{"compound": "Li2 O3 V1 (010)", "space_group": "Cc, #9", "system": "4.2 Å slab", "method": "PBE+U", "highest spin moment of any atom [Bohr magnetons]": 0.968}
{"compound": "Ta2NbVO10", "space_group": "Pm", "system": "N substituting for O (site 2 of 10), 10% N", "method": "r2SCAN", "remark": "doubtful", "highest spin moment of any atom [Bohr magnetons]": 0.537}
{"compound": "Ba1 O6 Sb1 Sr1 V1", "space_group": "F-43m, #216", "method": "r2SCAN", "highest spin moment of any atom [Bohr magnetons]": 1.856}
{"compound": "Cr2O3", "space_group": "R-3c", "method": "PBEsol", "highest spin moment of any atom [Bohr magnetons]": 2.130, "lab value": "ordered moment = 2.76 μB (corundum, for Cr)"}